First-principles data

Crystal & Space group & Case & Theory & Remark & Result \\
\hline
clean α-Al2O3(0001) & - & F atom (bonded to S, and to Al of the surface) of intact adsorbed SF6, areal coverage of 0.73 per square nanometer & HSE06 ΔSCF on r2SCAN+rVV10 geometries & not checked against measurements; less sure, as electrons probably drifted into a level that the hole pulls down & F 1s core-level shift (CLS) from the line of F bound to S in gas-phase SF6 -0.41 eV \\
4H-carborundum & #186 & Ga atom occupying a C lattice site, hexagonal C position in the 4H lattice, charge q = +2, 3 unpaired e⁻, free-carrier scattering omitted, defects at 1E20/cm3, directional avg. & HSE06 (partly with r2SCAN force constants) + T-matrix and Boltzmann transport & the same calculation in r2SCAN missed its lab check on dopants that give free carriers; leaves out scattering by the defect's spin or reorientation; from a small supercell, whose images affect the defect strongly & lattice thermal conductivity κL at 300 K in the mass-only approximation for defect scattering 218 W/m-K \\
amorphous InGaZnO_x (In/Ga/Zn molar ratio 1/1/2) & - & In atom (neighbours O at 2.11, 2.11, 2.19, 2.23 and 2.32 Å; nearest metal Zn at 2.95 Å; 2.37 Å from the defect) at an O vacancy (charge +1; the missing O was bonded to 3 In and 1 Zn; nearest metals In at 2.0 Å, Zn at 2.0 Å, In at 2.4 Å, In at 2.8 Å and Zn at 3.7 Å) & LAK on r2SCAN geometries & a learned potential made the glass; this form is never the stable one in HSE06 & s-orbital spin population in the atom's PAW sphere 0.009 electrons; p-orbital spin population in the atom's PAW sphere 0.009 electrons; l = 2 spin population in the atom's PAW augmentation sphere 0.004 electrons \\
decomposition of the TiBr adsorbate to Ti and Br adatoms on aluminum-terminated Al3Ti(110) & - & - & harmonic transition-state theory on RPBE//rev-vdW-DF2 & the program warned about an electronic state; the saddle has no imaginary mode on a rigid slab & log10 of the forward rate coefficient in s⁻¹ at 200 °C -1.4; log10 of the forward rate coefficient in s⁻¹ at 300 °C 1.1; log10 of the forward rate coefficient in s⁻¹ at 400 °C 2.8 \\
Mo(N(CH3)2)4 adsorbed on Mo(110) precovered with 4.6 H per nm² & - & cell cross-section 1.75 nm^2 & r2SCAN+rVV10//rev-vdW-DF2 & the same calculation in rev-vdW-DF2 missed its lab check on clean surfaces & adsorption energy E_ads (negative = bound) -4.21 eV \\
amorphous HfO2 with 6.7 OH/nm² & - & H2 adsorbed on a full inhibitor layer of bis(dimethylamino)dimethylsilane (bound by SiMe2(NMe2)2 + H* → SiC4H12N* + C2H7N; 1.7 per nm²), simulation cell cross-section 1.19 nm² & transition-state theory on optB88-vdW//r2SCAN+rVV10 & r2SCAN+rVV10 missed its lab check on layers' densities and losses; one patch of a glass that a learned potential made & Arrhenius activation energy of molecular desorption at 250 °C 0.00 eV; common logarithm of k_des in s⁻¹ for the molecularly adsorbed species leaving intact at 150 °C 11.9; common logarithm of k_des in s⁻¹ for the molecularly adsorbed species leaving intact at 250 °C 11.9; common logarithm of k_des in s⁻¹ for the molecularly adsorbed species leaving intact at 350 °C 11.9; common logarithm of k_des in s⁻¹ for the molecularly adsorbed species leaving intact at 450 °C 11.9 \\
W(110) (clean surface) & - & Ga atom (in C4H10Ga; bonded to 2 C, and to 4 W of the surface) of reacted GaEt3 (split into C4H10Ga (on W) and C2H5 (on W)), areal coverage of 0.88 per square nanometer & RPBE ΔSCF on r2SCAN+rVV10 geometries & not checked against measurements; other products may be lower & core-level Ga 2p3/2 binding-energy shift (relative to Ga bonded to 3 C in gaseous GaEt3, after adding the adsorbate-free surface's work function) -1.84 eV \\
gas-phase reaction TaCl5(CO) → TaCl5 + CO & - & - & ωB97M-V//PBE0-D3(BJ) & not checked against measurements & BDE at 298 K 32.6 kJ/mol; Gibbs free energy of reaction at 298 K and 1 bar -10 kJ/mol; Gibbs free energy of reaction at 500 K and 1 bar -40 kJ/mol; Gibbs free energy of reaction at 700 K and 1 bar -69 kJ/mol \\
gas-phase reaction W(CO)5(SMe2) → W(CO)4(SMe2) + CO & - & - & ωB97M-V//PBE0-D3(BJ) & this method missed its lab check & BDE at 298 K 169.0 kJ/mol; Gibbs free energy of reaction at 298 K and 1 bar 122 kJ/mol; Gibbs free energy of reaction at 500 K and 1 bar 89 kJ/mol; Gibbs free energy of reaction at 700 K and 1 bar 57 kJ/mol \\
gas-phase electron-impact dissociative ionization TaO2H + e⁻ → H⁺ + TaO2 + 2e⁻ & - & - & CCSD(T)//ωB97X-D3(BJ) & not checked against measurements & thermodynamic threshold energy at 0 K 16.63 eV \\
Ir substituting for one Si atom in the outermost atomic layer of Si-terminated CoSi2(111) & - & Ir does not stay on-site when relaxed & BEEF-vdW on rescaled rev-vdW-DF2 geometries & the same calculation in rev-vdW-DF2 missed its lab check on pure metals; the thin clean slab is slightly more stable with its upper planes slid & substitution energy of Ir for Si relative to bulk Ir and bulk Si 0.30 eV; segregation energy relative to the equivalent site 6.1 Å below the surface (negative if this site is favored) -0.06 eV \\
[Co(C6H5O7)(OH)(H2O)2]²⁻(aq) & - & octahedral, quartet, ligand bound by 1 alcohol OH and 2 carboxyl O, protonated at coordinated alcohol O; ligand, in any protonation state: citrate & ωB97M-V/SMD//B3LYP-D4 with 12 explicit outer waters & - & total charge on the outer waters from IAO population analysis -0.63 e \\